Simulation summary

crystal; symmetry; system; method; remark; result
amorphous In-Ga oxide (In:Ga = 1:2); -; "O atom (bonded to 2 In and 2 Ga; to 1 In and 2 Ga without the defect; 3.93 Å from the defect) at an O vacancy (charge +2; the missing O was bonded to 3 In and 1 Ga; nearest metals In at 2.3 Å, In at 2.3 Å, Ga at 2.5 Å, In at 2.9 Å and Ga at 3.6 Å)"; HSE06 on r2SCAN geometries; "such values missed their lab check; a learned potential made the glass; includes a lasting rearrangement of the glass"; ¹⁷O NMR quadrupolar coupling parameter C_Q 2.84 MHz
w-aluminium nitride; -; pair made of substitutional Ti on the Al site and an interstitial H atom (Ti_Al–H_i), charge -1, spin 1/2, about Cs symmetry, nucleus: N with 3 Al at 1.85 to 1.86 Å and 1 Ti at 2.13 Å, 2.13 Å from the atom with the most spin; DFT-HSE06; -; "a_iso(¹⁴N) -2.22 MHz; ¹⁴N dipolar HFCC A_dip (A∥ = A_iso + 2A_dip) 0.95 MHz; ¹⁴N quadrupole coupling constant e²qQ/h -0.53 MHz; η_EFG 0.69; Voronoi spin population of the atom 0.025 electrons; N_s↑ − N_s↓ in the atom's PAW sphere -0.001 electrons"
gaseous OSiMe3; -; name: trimethylsiloxyl radical; G0W0@ωB97X-D3(BJ)//ωB97X-D3(BJ); not checked against measurements; "binding energy of occupied level 7 counted down from the HOMO, degenerate levels counted once 13.1 eV; binding energy of occupied level 8 counted down from the HOMO, degenerate levels counted once 13.8 eV; binding energy of occupied level 9 counted down from the HOMO, degenerate levels counted once 13.9 eV; binding energy of occupied level 10 counted down from the HOMO, degenerate levels counted once 14.2 eV; binding energy of occupied level 11 counted down from the HOMO, degenerate levels counted once 14.5 eV; binding energy of occupied level 12 counted down from the HOMO, degenerate levels counted once 14.8 eV"
a single Al adatom on Au(111) under 1.5% of biaxial tension; -; -; r2SCAN+rVV10; "this method missed its lab check on metal adatoms; the adatom is metastable, as it's lower once it enters or rearranges the surface"; adatom binding energy relative to the free atom (negative = bound) -3.691 eV
a single Fe adatom at a close-packed step of Cu(100); -; -; transition-state theory on r2SCAN+rVV10; this method missed its lab check on barriers; "interlayer mass-transport rate per path, hopping mechanism, downward, at 25 °C 0.00045 s⁻¹; interlayer mass-transport rate per path, hopping mechanism, downward, at 100 °C 0.75 s⁻¹; interlayer mass-transport rate per path, hopping mechanism, downward, at 250 °C 3500 s⁻¹; interlayer mass-transport rate per path, hopping mechanism, downward, at 400 °C 380000 s⁻¹"
monoclinic ZrO2; P21/c; N on O's site, on the O site with 4 Zr neighbours at a mean 2.21 Å, net spin 1 μB at charge 0 and 0 μB at charge -1, in a metastable form at charge 0; DD-r2SCAN; "one charge is never the lowest (negative U); such values missed their lab check"; "photon energy of vertical emission on electron capture at charge 0, if radiative 2.84 eV; vertical defect-to-conduction-band transition energy, initial charge -1 5.26 eV"
heavily rhenium-doped β-Ga2O3 (C2/m) with dopants occupying 8.33% of the gallium sites (3.2×10²¹ atoms/cm³); -; neutral dopants periodically arranged on sites with 6-fold oxygen coordination, undoped lattice constants from r2SCAN, SOC omitted; TASK on r2SCAN geometries; not checked against measurements; "mean energy of the majority-spin Re d level in the conduction band above the valence band edge 7.49 eV; lower edge of the majority-spin Re d band in the conduction band relative to the VBM 6.67 eV; upper band edge of the majority-channel Re d states in the conduction band relative to the VBM 8.31 eV; filling of the majority-spin Re d level in the conduction band 0.0 %; Re contribution to the Re d level in the conduction band, majority-spin channel 39 %"
the first transition state in the aqueous cleavage of the Si-O bond of Si(NH2)(OH)2-OSiH3 (a cluster model of silicon oxynitride) by F⁻ with NH4⁺; -; "3 further explicit waters, etchant at 1 mol/L, its parts already together, associative path; at this point: Si-F forms"; B3LYP-D4/C-PCM; -; "Si–O distance to the leaving group 1.670 Å; unsigned wavenumber of the imaginary mode 140 cm-1; Si···F distance for the bond being formed 2.234 Å; forming bond–leaving group bond angle 178 °"
amorphous InGaZnO4 surface at a coverage of 6.9 OH per nm²; -; "surface Ga atom (bonded to 4 O, and to O of the adsorbate; 2.2 Å below the adsorbate-free surface's top heavy atom) beside the adsorbed product of the step O-InCl2* + H2O → O-InCl(OH)* + HCl (earlier: InCl3 monomer binds at O-H and loses Cl as HCl), 0.86 nm⁻² coverage"; HSE06 ΔSCF on r2SCAN+rVV10 geometries; "its lab check passed, but had no case like this; one small patch, and a learned potential made the glass; the surface is metastable, as it has a lower form; the product may have lower forms"; Ga 2p3/2 CLS relative to the substrate component 0.03 eV
Ir growth on Ir(111) by thermal ALD, half-cycle A: Ir(CH2CHCH2)3, half-cycle B: CH3CH2OH; -; doses: 10 Pa for 2 s then 100 Pa for 10 s, with 5 s purges; a mean-field microkinetic model on r2SCAN+rVV10//rev-vdW-DF2 (worse than guessing on published processes); "this model missed its lab check; the precursor already loosens a ligand as it lands; the model has no sink for the precursor's carbon, so any that stays limits growth; unlimited, CVD-like growth from an endless supply of gas, with solid C favoured"; net areal density of Ir atoms added per cycle at 300 °C 0.24 atoms/nm²
an O vacancy with added F near the interface of HfO2 on Si(001); -; 1.1 Å into the amorphous HfO2 from interface 1, the upper (001) face of Si against HfO2; DFT-HSE06; one site in one model; "net magnetic moment (spin only) in charge state +1 0.00 μB; d_min of the F atom (bond to Si, q = +1) 1.719 Å; intrinsic atomic orbital (IAO) partial charge of F in charge state +1 -0.48 e"
the reaction Al(hfac)(CH3)* → Al(hfac)* + CH3* on Al/Cu-terminated η2-CuAl(001) (axes b < c < a); -; hfac: hexafluoroacetylacetonate; rev-vdW-DF2; this method missed its lab check; activation energy from the adsorbed reactant 1.26 eV
polar orthorhombic HfO2 (space group 29) with cation-site Y at 6.25% and compensating O vacancies on 1.56% of the O sublattice; -; (111) thin film, in-plane biaxial strain 0%, one Hf30Y2O63 quasirandom supercell, homogeneous ferroelectric switching along the Pbcm path in which O²⁻ penetrates the cation planes; DFT-PBEsol; "the same calculation in r2SCAN+rVV10 missed its lab check; real films switch at far lower fields"; "E_c (intrinsic, max. path slope, forward) 19.3 MV/cm; intrinsic switching field from the maximum slope of the energy path, backward 18.6 MV/cm"
In-Ga-Zn oxide (amorphous, 10:1:1 metal atomic ratio); -; "In atom (bonded to 5 O; 3.31 Å from the defect) at two interstitial H from a split H2 (charge 0; as one H on metal and a hydroxyl; the metals nearest to either H are In at 1.9 Å, In at 2.0 Å, In at 2.5 Å, In at 2.6 Å and In at 2.7 Å)"; LAK on r2SCAN geometries; "such values missed their lab check, which had only other elements; a learned potential made the glass"; C_Q (e²qQ/h) of ¹¹⁵In -372 MHz
In-Zn-O in the amorphous phase (In:Zn at. ratio 2:1); -; "In atom (bonded to 6 O; 3.33 Å from the defect) at an O vacancy (charge +2; the missing O was bonded to 4 In; nearest metals In at 2.1 Å, In at 2.3 Å, In at 2.5 Å, In at 2.6 Å and In at 3.3 Å)"; DFT-r2SCAN; "such values missed their lab check, which had only other elements; a learned potential made the glass"; "C_Q (e²qQ/h) of ¹¹⁵In 209 MHz; quadrupolar asymmetry 0.31"
polar orthorhombic (Pca21) HfO2 with Mg on 6.25% of the cation sites and compensating vacancies on 3.12% of the O sites; -; clamped to the polar phase's (001) plane at -2% biaxial strain, in its own lowest orientation, one quasi-random Hf30Mg2O62 cell; DFT-r2SCAN; not checked against measurements; calculated band-gap energy (counting any defect levels) 4.34 eV